ωB97X-V predicts that the product complex of the gas-phase ligand exchange NiH(tmeda)Cl + AlH3 → NiH2(tmeda) + AlH2Cl (triplet; tmeda: tetramethylethylenediamine) has a Ni–Cl distance (bond broken in the reaction) of 3.55 angstrom, a Ni-Cl Mayer bond order (bond broken by the reaction) of 0.03, an Al–H distance (bond broken in the reaction) of 1.69 angstrom, an Al-H Mayer bond order (bond broken by the reaction) of 0.64, a Ni–H separation for the bond created by the reaction of 1.78 angstrom and a Ni–H Mayer BO (bond made in the reaction) of 0.31.